Calculated properties

splitting of a free AlFBr molecule into neutral AlF and Br fragments / ωB97M-V//ωB97X-D3(BJ) (remark: not checked against measurements) / bond cleavage energy at 0 K: 1.98 eV
gas-phase dissociation SiMe2Br2 → SiMeBr2 + CH3 / ωB97M-V//ωB97X-D3(BJ) (remark: not checked against measurements) / bond cleavage energy at 0 K: 3.97 eV
gas-phase dissociation MeCN → CN + CH3, parent molecule: acetonitrile / CCSD(T)//ωB97X-D3(BJ) (remark: not checked against measurements) / bond cleavage energy at 0 K: 5.20 eV
splitting of a free CoCl2(OH2) molecule into neutral CoCl(OH2) and Cl fragments / CCSD(T)//ωB97X-D3(BJ) (remark: not checked against measurements) / bond cleavage energy at 0 K: 3.80 eV
gas-phase dissociation Ti(OEt)3 → Ti(OEt)2 + OEt / PBE0-D3(BJ)//ωB97X-D3(BJ) (remark: not checked against measurements; a structure keeps a stray imaginary mode) / bond cleavage energy at 0 K: 4.44 eV
gas-phase dissociation n-C4F9 → CF3CF2CF2CF + F, parent molecule: nonafluorobutyl radical / PBE0-D3(BJ)//ωB97X-D3(BJ) (remark: not checked against measurements) / bond cleavage energy at 0 K: 4.98 eV
gas-phase dissociation GaMe2(SiH3) → GaMe2 + SiH3 / PBE0-D3(BJ)//ωB97X-D3(BJ) (remark: not checked against measurements) / bond cleavage energy at 0 K: 2.88 eV
splitting of a free Si(GeH3)F3 molecule into neutral Si(GeH3)F2 and F fragments / CCSD(T)//ωB97X-D3(BJ) (remark: not checked against measurements) / bond cleavage energy at 0 K: 6.89 eV
the gas-phase dissociation GaCl2(NH2) → GaCl(NH2) + Cl / r2SCAN-D4//ωB97X-D3(BJ) (remark: not checked against measurements) / bond cleavage energy at 0 K: 4.29 eV
the gas-phase dissociation WHF4 → WF4 + H / ωB97M-V//ωB97X-D3(BJ) (remark: not checked against measurements) / bond cleavage energy at 0 K: 2.28 eV
gas-phase dissociation AlMe2(CH2SiMe3) → AlMe(CH2SiMe3) + CH3 / ωB97M-V//ωB97X-D3(BJ) (remark: not checked against measurements) / bond cleavage energy at 0 K: 3.66 eV
gas-phase dissociation Si(allyl)Me3 → SiMe3 + allyl / ωB97M-V//ωB97X-D3(BJ) (remark: not checked against measurements) / bond cleavage energy at 0 K: 3.34 eV
gas-phase dissociation HfCl(NMe2) → HfCl + NMe2 / PBE0-D3(BJ)//ωB97X-D3(BJ) (remark: not checked against measurements; the spin-orbit correction may lower a closed shell slightly too much) / bond cleavage energy at 0 K: 4.00 eV
Ag–H bond in gas-phase AgH / PBE0-D3(BJ)//ωB97X-D3(BJ) (remark: not checked against measurements) / bond cleavage energy at 0 K: 2.17 eV
dissociation of gaseous Ta(OH)2 into Ta(OH) and OH / CCSD(T)//ωB97X-D3(BJ) (remark: not checked against measurements; a ground state's spin is unsure; spin-contaminated) / bond cleavage energy at 0 K: 5.81 eV
the gas-phase dissociation NiF(dmap) → Ni(dmap) + F, dmap: 1-dimethylamino-2-propoxo / ωB97M-V//ωB97X-D3(BJ) (remark: not checked against measurements) / bond cleavage energy at 0 K: 5.28 eV
gas-phase dissociation InCl(NMe2) → In(NMe2) + Cl / PBE0-D3(BJ)//ωB97X-D3(BJ) (remark: not checked against measurements) / bond cleavage energy at 0 K: 2.53 eV
the gas-phase dissociation Rh(NH2)3 → Rh(NH2)2 + NH2 / ωB97M-V//ωB97X-D3(BJ) (remark: not checked against measurements) / bond cleavage energy at 0 K: 2.70 eV
the gas-phase dissociation SiMe(NH2)3 → Si(NH2)3 + CH3 / r2SCAN-D4//ωB97X-D3(BJ) (remark: not checked against measurements) / bond cleavage energy at 0 K: 3.67 eV
dissociation of gaseous CF3NO into CF3 and NO, parent molecule: trifluoronitrosomethane / CCSD(T)//ωB97X-D3(BJ) (remark: not checked against measurements) / bond cleavage energy at 0 K: 1.72 eV
gas-phase dissociation GaCl(NMe2)2 → GaCl(NMe2) + NMe2 / r2SCAN-D4//ωB97X-D3(BJ) (remark: not checked against measurements) / bond cleavage energy at 0 K: 2.82 eV
gas-phase dissociation AlMe(dmae) → AlMe + dmae, dmae: 2-dimethylaminoethoxo / B2GP-PLYP-D3(BJ)//ωB97X-D3(BJ) (remark: not checked against measurements) / bond cleavage energy at 0 K: 4.20 eV
the gas-phase dissociation BMeCl2 → BMeCl + Cl / ωB97M-V//ωB97X-D3(BJ) (remark: not checked against measurements) / bond cleavage energy at 0 K: 5.29 eV
gas-phase dissociation 1,2,4,5-C6H2F4 → C6HF4 (SMILES Fc1[c]c(F)c(F)cc1F) + H, parent molecule: 1,2,4,5-tetrafluorobenzene / PBE0-D3(BJ)//ωB97X-D3(BJ) (remark: not checked against measurements) / bond cleavage energy at 0 K: 4.90 eV
the gas-phase dissociation Rh(EtCp)(C2H4) → Rh(C2H4) + EtCp / PBE0-D3(BJ)//ωB97X-D3(BJ) (remark: not checked against measurements) / bond cleavage energy at 0 K: 3.16 eV
gas-phase dissociation SiH3(OEt) → SiH2(OEt) + H / ωB97M-V//ωB97X-D3(BJ) (remark: not checked against measurements) / bond cleavage energy at 0 K: 3.94 eV
dissociation of gaseous Y(SH)2 into Y(SH) and SH / ωB97M-V//ωB97X-D3(BJ) (remark: not checked against measurements) / bond cleavage energy at 0 K: 3.52 eV
splitting of a free WF3Cl molecule into neutral WF2Cl and F fragments / ωB97M-V//ωB97X-D3(BJ) (remark: not checked against measurements; a ground state's spin is unsure) / bond cleavage energy at 0 K: 5.18 eV
gas-phase dissociation SnCl2(NMe3) → SnCl2 + NMe3 / PBE0-D3(BJ)//ωB97X-D3(BJ) (remark: not checked against measurements) / bond cleavage energy at 0 K: 1.14 eV
splitting of a free GaClBr molecule into neutral GaCl and Br fragments / PBE0-D3(BJ)//ωB97X-D3(BJ) (remark: not checked against measurements) / bond cleavage energy at 0 K: 1.61 eV
dissociation of gaseous Ta(SH)2 into Ta(SH) and SH / r2SCAN-D4//ωB97X-D3(BJ) (remark: not checked against measurements; a ground state's spin is unsure) / bond cleavage energy at 0 K: 4.02 eV
the gas-phase dissociation GeClI3 → GeI3 + Cl / CCSD(T)//ωB97X-D3(BJ) (remark: not checked against measurements) / bond cleavage energy at 0 K: 3.51 eV